Simulation summary

a learned potential (on structures that it relaxed and DFT didn't) run on ilmenite MgSnO3, ion: O, by: vacancy, directions: 3 finished: migration barrier for O by vacancies in all three directions, by a learned potential = 1.24 eV
a learned potential (on structures that it relaxed and DFT didn't) run on rhombohedral MnZrO3 in R-3, No. 148, ion: O, by: vacancy, directions: 3 finished: migration barrier for O by vacancies in all three directions, by a learned potential = 0.93 eV
a learned potential (on structures that it relaxed and DFT didn't) run on double perovskite Ba2MnMoO6, ion: O, by: vacancy, directions: 3 finished: migration barrier for O by vacancies in all three directions, by a learned potential = 1.33 eV
a learned potential (on structures that it relaxed and DFT didn't) run on pyrochlore La2Hf2O7 in Fd-3m, No. 227, ion: O, by: vacancy, directions: 3 finished: migration barrier for O by vacancies in all three directions, by a learned potential = 0.88 eV
a learned potential (on structures that it relaxed and DFT didn't) run on HfSiO4 in I41/amd, ion: O, by: vacancy, directions: 3 (remark: here with no correction for the supercell's size) finished: migration barrier for O by vacancies in all three directions, by a learned potential = 1.32 eV
a learned potential (on structures that it relaxed and DFT didn't) run on cubic perovskite KTaO3, ion: O, by: vacancy, directions: 3 finished: migration barrier for O by vacancies in all three directions, by a learned potential = 1.01 eV